| crystal | space group | system | method | substitution energy [eV] |
|---|---|---|---|---|
| manganese monotelluride (MnTe) | P-3m1 | Zn replacing Mn, under -3% of biaxial strain in the (0001) plane, 1 in 18 | PET-OMat-S (machine-learned potential) | 0.01 |